[DFT-PBE] ReTi₃S₈ in P6̄m2: magnetic moment per atom = 0.00 μB per atom
[DFT-PBE] Ti₃WO₈ in C222: magnetic moment per atom = 0.12 μB per atom
[DFT-PBE] WMoCo6 in P-6m2, +1.6% biaxial strain in the (11-20) plane, other dimensions held: magnetic moment per atom = 0.24 μB per atom
[r2SCAN+rVV10] B2 FeCo in Pm3̄m, ε_biax = +2% in the (001) plane: magnetic moment per atom = 2.41 μB per atom; vs measured: unstrained FeCo (Pm-3m): saturation moment per atom = 2.5 μB (0 K)
[HSE06@PBE] MoCl₃, 2D form (remark: not the ground state): magnetic moment per atom = 0.25 μB per atom
[PBE+U] NbFeBa₂O₆ in P4/mmm, P4/mmm ordered phase, 33% dissimilar pairs: magnetic moment per atom = 0.50 μB per atom
[DFT-PBE] VScAs₂ in R3̄m: magnetic moment per atom = 0.41 μB per atom
[PBE+D2] Fe₂OSe in P4/mmm (remark: not the ground state): magnetic moment per atom = 1.60 μB per atom